Crystal	Symmetry	Case	Method	Remark	Result
potassium hexabromostannate	I4/m, no. 87	-	HSE	-	volume 34.7 Å³ per atom
CrRh6Ru	P4/mmm	-	SevenNet-l3i5 (machine-learned potential)	without LO-TO splitting	highest optical phonon frequency at Γ 212 cm^-1
h-ditungsten trinitride	-	-	r2SCAN+D3(BJ)-ATM	-	electronic DOS in a window of about ±0.2 eV centered on the Fermi energy 0.356 states/eV per atom
ordered Ge$_{1.5}$SnSi$_{0.5}$N$_4$	Pm, no. 6	-	SCAN	-	m$_e$* 0.24 mₑ
Y$_2$AlSi	Amm2, no. 38	-	MS1	-	formation energy from the elements -0.70 eV per atom
Ti$_5$Ta	P$\bar{6}$2m, no. 189	-	EAM (force field)	-	volume 17.8 Å³ per atom
Nb$_5$Sn	Cmmm, no. 65	-	HSE	-	bulk modulus K 176 GPa
LaRh$_2$O$_6$	P$\bar{3}$1m, no. 162	(10$\bar{1}$0)-plane biaxial strain: -2.4%	MACE-MPA-0 (machine-learned potential)	-	volume 13.3 Å³ per atom